Relaxed structures from a DFT study of RhH(PF3)4 adsorbed on Rh(111) precovered with 7.6 O per nm²

They can include metastable forms and reference structures, such as a clean host or a free molecule. Learned potentials proposed many of the starting structures, and made any amorphous part.

A slab (F12HO12P4Rh101), relaxed in rev-vdW-DF2 with the first 50 atoms held:
130
Lattice="13.4753 0 0 -6.7377 11.67 0 0 0 27.5" pbc="T T F"
Rh 0 1.556 6
Rh 2.695 1.556 6
Rh 5.39 1.556 6
Rh 8.085 1.556 6
Rh 10.78 1.556 6
Rh -1.347 3.89 6
Rh 1.348 3.89 6
Rh 4.043 3.89 6
Rh 6.738 3.89 6
Rh 9.433 3.89 6
Rh -2.695 6.224 6
Rh 0 6.224 6
Rh 2.695 6.224 6
Rh 5.39 6.224 6
Rh 8.085 6.224 6
Rh -4.043 8.558 6
Rh -1.347 8.558 6
Rh 1.348 8.558 6
Rh 4.043 8.558 6
Rh 6.738 8.558 6
Rh -5.39 10.892 6
Rh -2.695 10.892 6
Rh 0 10.892 6
Rh 2.695 10.892 6
Rh 5.39 10.892 6
Rh 1.348 0.778 8.2
Rh 4.043 0.778 8.2
Rh 6.738 0.778 8.2
Rh 9.433 0.778 8.2
Rh 12.128 0.778 8.2
Rh 0 3.112 8.2
Rh 2.695 3.112 8.2
Rh 5.39 3.112 8.2
Rh 8.085 3.112 8.2
Rh 10.78 3.112 8.2
Rh -1.347 5.446 8.2
Rh 1.348 5.446 8.2
Rh 4.043 5.446 8.2
Rh 6.738 5.446 8.2
Rh 9.433 5.446 8.2
Rh -2.695 7.78 8.2
Rh 0 7.78 8.2
Rh 2.695 7.78 8.2
Rh 5.39 7.78 8.2
Rh 8.085 7.78 8.2
Rh -4.043 10.114 8.2
Rh -1.347 10.114 8.2
Rh 1.348 10.114 8.2
Rh 4.043 10.114 8.2
Rh 6.738 10.114 8.2
Rh 2.683 0.003 10.341
Rh 9.42 2.328 10.343
Rh -2.699 4.674 10.315
Rh 5.41 4.671 10.345
Rh 4.05 7.001 10.341
Rh 2.702 9.348 10.339
Rh -6.727 11.663 10.327
Rh 1.347 11.665 10.323
Rh 10.783 0.008 10.386
Rh -1.342 2.326 10.412
Rh 1.353 2.333 10.374
Rh 4.033 2.332 10.382
Rh 6.74 2.322 10.356
Rh -0.006 4.66 10.367
Rh 2.696 4.667 10.381
Rh 8.099 4.677 10.371
Rh -1.339 7.008 10.36
Rh 1.348 7.004 10.392
Rh 9.415 7.005 10.43
Rh -2.705 9.334 10.371
Rh 0.008 9.336 10.377
Rh 5.389 9.329 10.395
Rh -1.36 11.661 10.369
Rh 6.754 7.023 10.45
Rh 8.088 9.326 10.458
Rh 6.791 3.869 12.472
Rh 9.412 3.878 12.543
Rh -1.319 8.585 12.495
Rh 4.003 8.579 12.517
Rh -2.732 10.863 12.523
Rh 5.387 10.903 12.491
Rh 5.373 1.573 12.583
Rh 10.77 1.568 12.624
Rh 1.314 3.857 12.608
Rh 4.101 3.88 12.618
Rh -2.695 6.228 12.554
Rh 5.412 6.189 12.554
Rh -0.023 6.266 12.645
Rh 1.332 8.529 12.629
Rh -0.079 10.907 12.638
Rh 8.067 1.539 12.659
Rh -0.035 1.565 12.651
Rh -1.378 3.907 12.667
Rh -5.4 10.839 12.69
Rh 2.698 10.877 12.653
Rh 8.08 6.089 12.81
Rh 2.742 6.191 12.782
Rh -3.896 8.526 12.829
Rh 2.712 1.564 12.95
Rh 6.532 8.579 12.935
H 8.056 7.8 13.4
O 10.696 3.15 13.841
O 1.27 10.08 13.828
O 6.597 11.64 13.844
O 6.653 0.803 13.864
O 9.471 0.761 13.856
O 1.194 2.415 13.946
O 4.211 2.417 13.941
O 1.281 5.402 13.862
O 4.212 5.421 13.9
O -1.43 5.531 13.863
O 2.756 7.865 13.86
O -3.959 11.467 13.92
F 7.373 3.786 14.757
F -1.492 8.827 14.753
P 7.848 5.377 15.02
P -3.106 8.41 15.03
P 5.801 9.032 15.014
F 4.488 9.928 15.106
Rh 8.146 7.696 15.199
F 9.055 4.886 15.906
F -2.564 7.228 15.943
F 5.219 7.878 15.91
F 6.618 5.467 16.036
F -3.231 9.636 16.021
F 6.574 9.939 16.062
P 8.139 7.71 17.42
F 9.05 6.688 18.185
F 6.795 7.444 18.184
F -4.904 9.021 18.164

A slab (F12HO12P4Rh101), relaxed in rev-vdW-DF2 with the first 50 atoms held:
130
Lattice="13.4753 0 0 -6.7377 11.67 0 0 0 27.5" pbc="T T F"
Rh 0 1.556 6
Rh 2.695 1.556 6
Rh 5.39 1.556 6
Rh 8.085 1.556 6
Rh 10.78 1.556 6
Rh -1.347 3.89 6
Rh 1.348 3.89 6
Rh 4.043 3.89 6
Rh 6.738 3.89 6
Rh 9.433 3.89 6
Rh -2.695 6.224 6
Rh 0 6.224 6
Rh 2.695 6.224 6
Rh 5.39 6.224 6
Rh 8.085 6.224 6
Rh -4.043 8.558 6
Rh -1.347 8.558 6
Rh 1.348 8.558 6
Rh 4.043 8.558 6
Rh 6.738 8.558 6
Rh -5.39 10.892 6
Rh -2.695 10.892 6
Rh 0 10.892 6
Rh 2.695 10.892 6
Rh 5.39 10.892 6
Rh 1.348 0.778 8.2
Rh 4.043 0.778 8.2
Rh 6.738 0.778 8.2
Rh 9.433 0.778 8.2
Rh 12.128 0.778 8.2
Rh 0 3.112 8.2
Rh 2.695 3.112 8.2
Rh 5.39 3.112 8.2
Rh 8.085 3.112 8.2
Rh 10.78 3.112 8.2
Rh -1.347 5.446 8.2
Rh 1.348 5.446 8.2
Rh 4.043 5.446 8.2
Rh 6.738 5.446 8.2
Rh 9.433 5.446 8.2
Rh -2.695 7.78 8.2
Rh 0 7.78 8.2
Rh 2.695 7.78 8.2
Rh 5.39 7.78 8.2
Rh 8.085 7.78 8.2
Rh -4.043 10.114 8.2
Rh -1.347 10.114 8.2
Rh 1.348 10.114 8.2
Rh 4.043 10.114 8.2
Rh 6.738 10.114 8.2
Rh 4.046 2.333 10.312
Rh 9.437 2.338 10.329
Rh 8.089 4.68 10.338
Rh 5.381 9.337 10.337
Rh 0.005 0.009 10.375
Rh 2.689 0 10.376
Rh 5.385 0.001 10.389
Rh 8.073 0.011 10.366
Rh 1.355 2.342 10.371
Rh 6.737 2.34 10.41
Rh 12.117 2.331 10.353
Rh -2.695 4.672 10.379
Rh -0.007 4.678 10.36
Rh 2.7 4.656 10.373
Rh 5.396 4.668 10.407
Rh -1.345 6.987 10.366
Rh 1.355 7.015 10.364
Rh 4.033 6.989 10.381
Rh 6.735 7.017 10.368
Rh 9.421 7.006 10.391
Rh -2.691 9.327 10.36
Rh -0.013 9.337 10.361
Rh 2.689 9.34 10.39
Rh 8.081 9.33 10.391
Rh 4.043 11.652 10.367
Rh 10.815 1.528 12.537
Rh 5.389 1.506 12.59
Rh 0.003 1.581 12.553
Rh 2.71 1.572 12.587
Rh 4.056 3.831 12.584
Rh -1.419 3.881 12.608
Rh 9.487 3.909 12.602
Rh -2.721 6.13 12.599
Rh 2.714 6.177 12.573
Rh 8.059 6.262 12.598
Rh 3.996 8.534 12.577
Rh -2.652 10.871 12.576
Rh -0.056 10.925 12.608
Rh 2.761 10.861 12.645
Rh 5.401 10.93 12.564
Rh 8.084 1.569 12.681
Rh 1.337 3.864 12.658
Rh 6.764 3.899 12.663
Rh 0.009 6.183 12.684
Rh 5.318 6.194 12.668
Rh -4.102 8.529 12.679
Rh -1.381 8.532 12.676
Rh 1.378 8.571 12.651
Rh 6.714 8.591 12.71
Rh -5.379 10.979 12.656
O 9.554 0.794 13.836
O -2.763 7.628 13.85
O 0.01 7.779 13.845
O -3.969 10.187 13.844
O 1.284 10.18 13.833
O 4.07 2.299 13.853
O -0.117 3.059 13.853
O 8.18 3.164 13.858
O 1.459 5.435 13.871
O 6.759 5.495 13.854
O 5.26 7.803 13.865
O 6.67 10.232 13.867
H 8.593 0.006 15.749
F 3.24 9.058 16.03
F -1.125 11.665 15.985
F 11.57 0.733 16.104
F 6.397 2.221 16.143
F 10.238 2.692 16.152
F 0.973 8.633 16.587
P 6.558 0.856 16.923
P 10.384 1.34 16.958
P 2.164 9.54 17.085
Rh 8.593 0.065 17.35
F 5.524 1.141 18.084
F 11.242 1.897 18.165
F 2.625 8.644 18.303
P 8.569 0.164 19.599
F 8.379 1.56 20.297
F 0.729 11.031 20.381
F 3.092 11.342 20.397

A slab (F12HO12P4Rh101), relaxed in rev-vdW-DF2 with the first 50 atoms held:
130
Lattice="13.4753 0 0 -6.7377 11.67 0 0 0 27.5" pbc="T T F"
Rh 0 1.556 6
Rh 2.695 1.556 6
Rh 5.39 1.556 6
Rh 8.085 1.556 6
Rh 10.78 1.556 6
Rh -1.347 3.89 6
Rh 1.348 3.89 6
Rh 4.043 3.89 6
Rh 6.738 3.89 6
Rh 9.433 3.89 6
Rh -2.695 6.224 6
Rh 0 6.224 6
Rh 2.695 6.224 6
Rh 5.39 6.224 6
Rh 8.085 6.224 6
Rh -4.043 8.558 6
Rh -1.347 8.558 6
Rh 1.348 8.558 6
Rh 4.043 8.558 6
Rh 6.738 8.558 6
Rh -5.39 10.892 6
Rh -2.695 10.892 6
Rh 0 10.892 6
Rh 2.695 10.892 6
Rh 5.39 10.892 6
Rh 1.348 0.778 8.2
Rh 4.043 0.778 8.2
Rh 6.738 0.778 8.2
Rh 9.433 0.778 8.2
Rh 12.128 0.778 8.2
Rh 0 3.112 8.2
Rh 2.695 3.112 8.2
Rh 5.39 3.112 8.2
Rh 8.085 3.112 8.2
Rh 10.78 3.112 8.2
Rh -1.347 5.446 8.2
Rh 1.348 5.446 8.2
Rh 4.043 5.446 8.2
Rh 6.738 5.446 8.2
Rh 9.433 5.446 8.2
Rh -2.695 7.78 8.2
Rh 0 7.78 8.2
Rh 2.695 7.78 8.2
Rh 5.39 7.78 8.2
Rh 8.085 7.78 8.2
Rh -4.043 10.114 8.2
Rh -1.347 10.114 8.2
Rh 1.348 10.114 8.2
Rh 4.043 10.114 8.2
Rh 6.738 10.114 8.2
Rh 4.046 2.333 10.312
Rh 9.437 2.338 10.329
Rh 8.09 4.68 10.338
Rh 5.381 9.338 10.338
Rh 0.005 0.009 10.375
Rh 2.689 0 10.375
Rh 5.384 0.002 10.387
Rh 8.074 0.011 10.365
Rh 1.355 2.342 10.371
Rh 6.737 2.34 10.409
Rh 12.116 2.331 10.353
Rh -2.695 4.672 10.38
Rh -0.007 4.678 10.361
Rh 2.7 4.656 10.373
Rh 5.396 4.668 10.407
Rh -1.345 6.987 10.366
Rh 1.355 7.015 10.364
Rh 4.033 6.989 10.381
Rh 6.735 7.017 10.368
Rh 9.421 7.006 10.391
Rh -2.69 9.327 10.36
Rh -0.013 9.337 10.361
Rh 2.689 9.34 10.39
Rh 8.082 9.33 10.391
Rh 4.043 11.652 10.368
Rh 10.814 1.528 12.541
Rh 5.39 1.506 12.59
Rh 0.003 1.581 12.553
Rh 2.71 1.572 12.587
Rh 4.056 3.831 12.585
Rh -1.418 3.881 12.609
Rh 9.489 3.909 12.602
Rh -2.721 6.131 12.6
Rh 2.715 6.178 12.573
Rh 8.06 6.262 12.598
Rh 3.996 8.535 12.578
Rh -2.652 10.87 12.573
Rh -0.055 10.924 12.605
Rh 2.759 10.861 12.646
Rh 5.401 10.93 12.563
Rh 8.084 1.566 12.679
Rh 1.338 3.864 12.657
Rh 6.764 3.901 12.659
Rh 0.01 6.185 12.685
Rh 5.318 6.195 12.669
Rh -4.101 8.528 12.679
Rh -1.381 8.531 12.676
Rh 1.378 8.575 12.657
Rh 6.714 8.591 12.711
Rh -5.38 10.979 12.656
O 9.551 0.794 13.835
O 0.011 7.78 13.849
O -3.97 10.186 13.843
O 1.283 10.187 13.833
O 4.071 2.297 13.852
O -0.114 3.06 13.852
O 8.179 3.16 13.857
O 1.46 5.435 13.871
O 6.76 5.496 13.852
O -2.762 7.629 13.851
O 5.259 7.804 13.868
O 6.67 10.232 13.868
H 7.876 0.949 15.705
F -1.514 11.306 15.767
F 6.084 3.365 16.073
F 3.633 10.75 16.111
F 10.985 1.362 16.335
F -0.08 9.551 16.463
F 8.27 4.109 16.644
P -0.461 11.014 16.915
P 9.997 0.328 17.006
P 7.232 3.01 17.097
Rh 7.849 0.874 17.31
F -1.479 10.623 18.06
F 4.147 11.637 18.265
F 6.654 3.772 18.357
P 7.832 0.771 19.557
F 6.502 1.106 20.322
F 1.431 11.074 20.257
F 8.81 1.696 20.367

A slab (F12HO12P4Rh101), relaxed in rev-vdW-DF2 with the first 50 atoms held:
130
Lattice="13.4753 0 0 -6.7377 11.67 0 0 0 27.5" pbc="T T F"
Rh 0 1.556 6
Rh 2.695 1.556 6
Rh 5.39 1.556 6
Rh 8.085 1.556 6
Rh 10.78 1.556 6
Rh -1.347 3.89 6
Rh 1.348 3.89 6
Rh 4.043 3.89 6
Rh 6.738 3.89 6
Rh 9.433 3.89 6
Rh -2.695 6.224 6
Rh 0 6.224 6
Rh 2.695 6.224 6
Rh 5.39 6.224 6
Rh 8.085 6.224 6
Rh -4.043 8.558 6
Rh -1.347 8.558 6
Rh 1.348 8.558 6
Rh 4.043 8.558 6
Rh 6.738 8.558 6
Rh -5.39 10.892 6
Rh -2.695 10.892 6
Rh 0 10.892 6
Rh 2.695 10.892 6
Rh 5.39 10.892 6
Rh 1.348 0.778 8.2
Rh 4.043 0.778 8.2
Rh 6.738 0.778 8.2
Rh 9.433 0.778 8.2
Rh 12.128 0.778 8.2
Rh 0 3.112 8.2
Rh 2.695 3.112 8.2
Rh 5.39 3.112 8.2
Rh 8.085 3.112 8.2
Rh 10.78 3.112 8.2
Rh -1.347 5.446 8.2
Rh 1.348 5.446 8.2
Rh 4.043 5.446 8.2
Rh 6.738 5.446 8.2
Rh 9.433 5.446 8.2
Rh -2.695 7.78 8.2
Rh 0 7.78 8.2
Rh 2.695 7.78 8.2
Rh 5.39 7.78 8.2
Rh 8.085 7.78 8.2
Rh -4.043 10.114 8.2
Rh -1.347 10.114 8.2
Rh 1.348 10.114 8.2
Rh 4.043 10.114 8.2
Rh 6.738 10.114 8.2
Rh 0 0.002 10.323
Rh 9.417 2.332 10.342
Rh 5.406 4.678 10.328
Rh 10.77 4.673 10.348
Rh 4.051 6.997 10.343
Rh 2.704 9.347 10.337
Rh -4.064 11.659 10.331
Rh 1.349 11.669 10.325
Rh 10.787 0.005 10.386
Rh 1.351 2.341 10.381
Rh 4.045 2.343 10.376
Rh 6.736 2.324 10.368
Rh 12.12 2.334 10.398
Rh -0.005 4.664 10.36
Rh 2.692 4.663 10.4
Rh 8.084 4.672 10.405
Rh -1.348 7.011 10.361
Rh 1.345 6.999 10.387
Rh 6.757 7.011 10.445
Rh 9.411 7.004 10.44
Rh -2.707 9.341 10.383
Rh 0.003 9.334 10.367
Rh 5.39 9.33 10.394
Rh 8.082 9.312 10.424
Rh -1.349 11.667 10.369
Rh 2.678 1.543 12.546
Rh 6.759 3.844 12.532
Rh 9.409 3.861 12.532
Rh -2.697 6.245 12.548
Rh -1.341 8.583 12.492
Rh 4.029 8.591 12.518
Rh -2.761 10.895 12.528
Rh 5.406 10.903 12.519
Rh 0.021 1.486 12.622
Rh 10.789 1.553 12.625
Rh 5.416 6.223 12.568
Rh 1.322 8.536 12.614
Rh -5.413 10.857 12.576
Rh -0.035 10.863 12.625
Rh 8.091 1.526 12.67
Rh 1.381 3.824 12.659
Rh 4.039 3.901 12.675
Rh 2.72 6.233 12.73
Rh -0.032 6.275 12.666
Rh 2.728 10.863 12.651
Rh 5.337 1.533 12.751
Rh -1.337 3.914 12.841
Rh 8.094 6.046 12.841
Rh -3.921 8.601 12.82
Rh 6.574 8.573 12.875
H 8.079 7.758 13.388
O 1.312 5.416 13.845
O 2.755 7.871 13.832
O 1.305 10.066 13.831
O 3.857 0.683 13.863
O 6.731 0.73 13.859
O 9.496 0.738 13.854
O 0.092 2.974 13.899
O 10.652 3.115 13.853
O 5.451 3.188 13.853
O 4.17 5.493 13.874
O -1.452 5.621 13.91
O 6.743 11.578 13.864
F -1.644 9.324 14.809
F 8.051 3.693 15.004
P 8.12 5.309 15.035
P -3.203 8.785 14.999
F 4.588 9.811 15.036
P 5.946 8.944 15.054
Rh 8.123 7.75 15.184
F 9.443 5.258 15.902
F 5.276 7.781 15.887
F -3.559 10.037 15.893
F -2.628 7.702 16.018
F 6.895 5.335 16.055
F 6.563 9.931 16.142
P 8.138 7.769 17.424
F 9.001 6.712 18.197
F 6.784 7.569 18.191
F -4.84 9.062 18.16

A slab (F12HO12P4Rh101), relaxed in rev-vdW-DF2 with the first 50 atoms held:
130
Lattice="13.4753 0 0 -6.7377 11.67 0 0 0 27.5" pbc="T T F"
Rh 0 1.556 6
Rh 2.695 1.556 6
Rh 5.39 1.556 6
Rh 8.085 1.556 6
Rh 10.78 1.556 6
Rh -1.347 3.89 6
Rh 1.348 3.89 6
Rh 4.043 3.89 6
Rh 6.738 3.89 6
Rh 9.433 3.89 6
Rh -2.695 6.224 6
Rh 0 6.224 6
Rh 2.695 6.224 6
Rh 5.39 6.224 6
Rh 8.085 6.224 6
Rh -4.043 8.558 6
Rh -1.347 8.558 6
Rh 1.348 8.558 6
Rh 4.043 8.558 6
Rh 6.738 8.558 6
Rh -5.39 10.892 6
Rh -2.695 10.892 6
Rh 0 10.892 6
Rh 2.695 10.892 6
Rh 5.39 10.892 6
Rh 1.348 0.778 8.2
Rh 4.043 0.778 8.2
Rh 6.738 0.778 8.2
Rh 9.433 0.778 8.2
Rh 12.128 0.778 8.2
Rh 0 3.112 8.2
Rh 2.695 3.112 8.2
Rh 5.39 3.112 8.2
Rh 8.085 3.112 8.2
Rh 10.78 3.112 8.2
Rh -1.347 5.446 8.2
Rh 1.348 5.446 8.2
Rh 4.043 5.446 8.2
Rh 6.738 5.446 8.2
Rh 9.433 5.446 8.2
Rh -2.695 7.78 8.2
Rh 0 7.78 8.2
Rh 2.695 7.78 8.2
Rh 5.39 7.78 8.2
Rh 8.085 7.78 8.2
Rh -4.043 10.114 8.2
Rh -1.347 10.114 8.2
Rh 1.348 10.114 8.2
Rh 4.043 10.114 8.2
Rh 6.738 10.114 8.2
Rh 1.347 2.336 10.334
Rh 9.439 2.337 10.331
Rh 4.043 7.005 10.34
Rh 6.728 7.011 10.324
Rh -2.685 9.327 10.349
Rh 5.388 9.331 10.345
Rh 0.013 0.009 10.381
Rh 5.381 0.001 10.358
Rh 8.074 -0.001 10.356
Rh -1.343 2.336 10.373
Rh 4.043 2.331 10.37
Rh 6.741 2.327 10.365
Rh 0.007 4.658 10.384
Rh 2.702 4.67 10.359
Rh 5.394 4.679 10.387
Rh 8.077 4.682 10.353
Rh 10.774 4.673 10.394
Rh -4.037 7.011 10.393
Rh -1.354 6.982 10.399
Rh 1.348 7.008 10.431
Rh 0.006 9.335 10.395
Rh 2.687 9.336 10.419
Rh 8.076 9.334 10.365
Rh -4.04 11.667 10.371
Rh 4.062 11.667 10.365
Rh 2.678 1.565 12.535
Rh 9.414 3.929 12.526
Rh 8.073 6.25 12.509
Rh 2.656 10.94 12.517
Rh 1.303 3.944 12.634
Rh 4.086 3.891 12.611
Rh 6.723 3.872 12.648
Rh -1.378 3.973 12.566
Rh -0.047 6.244 12.582
Rh 2.637 6.271 12.623
Rh -1.338 8.534 12.552
Rh -4.013 8.585 12.558
Rh 3.962 8.6 12.614
Rh -0.035 10.907 12.551
Rh 5.381 10.902 12.61
Rh 5.359 1.519 12.682
Rh 8.097 1.568 12.665
Rh 10.762 1.557 12.656
Rh 5.421 6.217 12.692
Rh 6.761 8.557 12.681
Rh -5.34 10.862 12.655
Rh -2.698 10.888 12.68
Rh -0.046 1.599 12.797
Rh -2.758 6.232 12.819
Rh 1.317 8.627 12.861
O 1.476 2.348 13.835
O 8.155 3.185 13.845
O 2.704 4.684 13.799
O 3.984 7.031 13.828
O 5.329 9.366 13.81
O 9.423 0.705 13.877
O 11.987 2.545 13.88
O 5.352 3.103 13.903
O 6.872 6.957 13.873
O -4.022 10.027 13.922
O -1.274 11.608 13.909
O 6.755 11.606 13.858
H -1.4 8.777 14.244
P -3.439 6.079 14.884
Rh -0.415 7.489 14.92
P 1.593 9.094 15.045
F 2.953 9.946 15.11
F 8.719 5.337 15.31
F -3.763 7.427 15.633
F 0.068 4.318 15.693
F 0.744 10.245 15.729
F -2.534 5.356 15.958
P 0.465 5.787 16.065
F 2.006 5.597 16.226
F 2.086 8.24 16.293
F -2.054 9.717 16.668
P -1.201 8.413 16.796
F 0.082 5.739 17.593
F -2.144 7.583 17.737
F -0.184 8.873 17.899
